First-principles data

1. w-aluminium nitride, H-Li pair (H_i–Li_Al), lowest-energy structure taken separately for each charge: hybrid DFT (HSE06) (remark: the spin is unsure; not checked against measurements) ΔV_rel (q = +1, EF = EV) 6.7 Å^3, Ω_rel for q = +1 with EF at the conduction-band minimum 13.7 Å^3, change in formation energy per unit tensile biaxial strain in the (001) plane for charge state +1 with the Fermi level at the valence band maximum -16 meV/%, lowest slope of formation energy vs. tensile strain among defect orientations, uniaxial stress along [100], charge +1, Fermi level at the valence band maximum -9 meV/%, maximum strain derivative of the defect formation energy over orientations, uniaxial tension along [100], charge state +1, Fermi level at the VBM -4 meV/%
2. 4H-carborundum, F-As pair (F_C–As_Si), lowest-energy structure taken separately for each charge: DD-r²SCAN (remark: not checked against measurements) V_rel (q = 0) 8.8 Å^3, strain derivative of the formation energy in charge state 0 under tensile biaxial strain in the (001) plane -58 meV/%, rate of change of the formation energy with uniaxial-stress tensile strain along [100], q = 0, lowest value over orientations -103 meV/%, dE_f/dε for uniaxial stress ∥ [100] (ε > 0 in tension, q = 0, max. over orientations) 113 meV/%
3. intermediate in the aqueous oxidation of the Si-Si bond of SiH(SiH3)2-SiH3 (a cluster model of silicon) by H2O2 with F⁻, 3 further explicit waters, etchant at 1 mol/L, its parts already together, multistep oxidation; at this point: with the bond whole: B3LYP-D4/C-PCM Si–Si_LG distance (LG: leaving group) 2.370 Å
4. O vacancy near the interface of monoclinic ZrO2(001) on amorphous SiO2, 0.2 Å into the monoclinic ZrO2 from interface 1, total charge +1, reaction: H in the O vacancy → the vacancy + H on a nearby anion: DFT (r2SCAN) (remark: one path at one site in one model; a route with other bond changes is lower; not checked against measurements) forward reaction barrier 2.44 eV, reverse activation energy 0.61 eV
5. gas-phase dissociation Ti(iPr)Cl3⁺ → Ti(iPr)Cl2⁺ + Cl: ωB97M-V//ωB97X-D3(BJ) (remark: not checked against measurements) dissociation energy at 0 K 2.80 eV
6. Al(111) at a terrace loading of 0.9 H/nm², etch step *AlH2 + *H → AlH3(g) (the Al is an adatom, and takes H from the terrace), 1.10 nm² surface cell: r²SCAN+rVV10 (remark: the saddle may be that of another motion) zero-point correction to the activation barrier -0.01 eV
7. gas-phase dissociative ionization e⁻ + BuPO3H2 → CH3CH2CH2CH2P(O)OH + OH⁺ + 2 e⁻, parent molecule: butylphosphonic acid: PBE0-D3(BJ)//ωB97X-D3(BJ) (remark: not checked against measurements) thermodynamic energy threshold E_thr at 0 K 17.87 eV
8. m-hafnium dioxide, Zr diffusing interstitially, path: the lowest for long-range travel along one line, charge +2: DFT (PBEsol) (remark: a rival form or path lies close; not checked against measurements) ΔVm (> 0 if the migration barrier rises under compression) 10.7 Å^3, ∂Em/∂ε_biax in the (001) plane, tensile strain positive -96 meV/%, strain derivative of the migration barrier for uniaxial stress along [100] (tensile strain positive) -28 meV/%
9. one Pd atom on free-standing monolayer 1H-TaS2 with one Ta vacancy: RPBE on rev-vdW-DF2 geometries (remark: not checked against measurements; leaving the opening costs more) trans-sheet penetration energy barrier measured from the deepest adsorption or binding site 2.26 eV
10. amorphous Al2O3 surface with an OH density of 7.2 nm⁻², inhibitor layer of tris(dimethylamino)(methyl)silane (bound by SiMe(NMe2)3 + H* → SiC5H15N2* + C2H7N), 0.9 molecules per nm² in a 1.11 nm² surface cell: r²SCAN+rVV10 (remark: one patch of a glass that a learned potential made; the slab has a lower form) highest occupied level of the slab relative to vacuum -4.94 eV, vacuum-referenced conduction band minimum (CBM) of the slab -1.77 eV
11. monoclinic P21/c ZrO2 with 6.25% Sn substitution on the cation sublattice and 3.12% uncompensated vacancies on the O sublattice, fully relaxed, single Zr30Sn2O62 SQS: DFT-LDA (remark: not checked against measurements) theoretical electronic band gap (counting any defect levels) 2.3 eV
12. wurtzite GaN with Sc on 41.7% of the cation sites, with the dopants filling adjacent basal planes in turn, stress-free, Ga28Sc20N48 cell: r²SCAN+rVV10 mass density 4.860 g/cc, effective frequency of polar phonons polarized perpendicular to c 533 cm^-1, effective frequency of polar phonons polarized along c 499 cm^-1
13. wurtzite Al0.75Sc0.25N with Zr on 6.25% of the cation sites and compensating vacancies on 2.08% of the cation sites, (0001) film at 0% biaxial strain, one quasi-random Al32Sc12Zr3N48 cell: r²SCAN+rVV10 (remark: not checked against measurements) lattice parameter a 3.276 Å, cell parameter c 4.933 Å
14. a-In–Ga–Zn–O with cation ratio In:Ga:Zn = 1:3:2, O atom (bonded to 2 Ga and 1 Zn; 3.52 Å from the defect) at an O vacancy holding one H (charge +1; as H on metal; the missing O was bonded to 1 In, 1 Ga and 1 Zn; nearest metals Zn at 1.8 Å, In at 2.2 Å, Ga at 2.7 Å, Zn at 3.3 Å and Zn at 3.7 Å): LAK on r²SCAN geometries (remark: such values missed their lab check; a learned potential made the glass) electric quadrupole coupling constant C_Q of the O-17 nucleus 4.78 MHz
15. *Mo(C2H5)F4 + *H → *MoF4 + *C2H6 on Mo(110): rev-vdW-DF2 (remark: this method missed its lab check) activation barrier with respect to the separately adsorbed reactants 1.14 eV
16. carbon-doped oxide (SiCOH) with one CH3 per Si (amorphous Si22C22O33H66 model), reaction Si-CH3 + HCl → Si-Cl + CH4 of one molecule with one Si-CH3 bond, for one 1.84 Å Si–C bond selected for low transition-state energy, attacked Si coordinated by 3 O and 1 C, leaving C by 3 H and 1 Si, at 111°, 111° and 112° to the breaking bond: r²SCAN+rVV10 (remark: the glass is a bond-switching model) ZPE correction to the energy of the unreacted molecule next to the bond (relative to the free gas and bare glass) 0.05 eV, zero-point energy correction to the transition-state energy relative to the free gas and the empty glass 0.07 eV, zero-point energy correction to the energy of reaction (from the gas-phase molecule and the empty glass, with the by-product released as free gas) 0.07 eV